First-principles data

At the harmonic transition-state theory on RPBE//rev-vdW-DF2 level, the reaction CH3CH2CH3* → CH3CHCH3* + H* on Al-terminated Al3Ti(110) (remark: the reactant is unbound in this method, so this means little) shows a log₁₀ of the forward rate constant kf (s⁻¹) at 200 °C of -5.9, a log₁₀ of the forward rate constant kf (s⁻¹) at 300 °C of -2.8 and a log₁₀ of the forward rate constant kf (s⁻¹) at 400 °C of -0.6.